Simulation summary

compound	space group	system	theory	result
dimolybdenum carbide	P-31m	(11-21) face, terminated by a half layer of C, with 3 Mo beneath	DFT (r2SCAN)	surface energy 2.50 J m⁻²
Au(SeO3)Cl	P-1	O-site S (S_O), Wyckoff site 2i, x = 0.09, y = 0.0, z = 0.68	DD-RSH-CAM	double donor level (2+/+) above Ev 0.49 eV; double donor level (2+/+) below Ec 3.45 eV; donor level (+/0) above Ev 1.05 eV; donor level (+/0) below Ec 2.88 eV